Calculated properties

a free-standing (110) film of 2 cation layers cut from tetragonal (P42/nmc) Hf0.5Zr0.5O2 (indexed on a 3.6 × 3.6 × 5.2 Å cell, Hf and Zr in alternate planes, in-plane lattice relaxed, with areas as cut, bare) was studied in r2SCAN+rVV10 (remark: not checked against measurements; the film left that phase as it relaxed, and what it became depends on the search), where its algebraically smaller principal in-plane strain from the bulk lattice, tensile positive equals -9.81 %, its algebraically larger principal in-plane strain from the bulk lattice, tensile positive equals 8.48 % and its stabilisation from relaxing the in-plane cell equals 485.4 meV per cation.